First-principles data

[r2SCAN+rVV10] NiCl2(10-14) slab, top Ni atom (originally bonded to 5 Cl) carrying 1 I (the surface has 1 Cl fewer), 1.44 nm² cell: Ni Bader charge = 1.02 e, outward relaxation of the Ni atom = 0.07 angstrom, smallest bond length linking the nickel atom to the surface = 2.30 angstrom, residual coordination number of the Ni atom to the surface = 4